## TiCaF6 [Fm-3m], (001) surface, 16.5 Å slab
HSE results
ionization energy: 11.01 eV

## PdNa2H6 [Fm-3m], (111) surface, 12.5 Å slab
r²SCAN-L results
ionization energy: 5.85 eV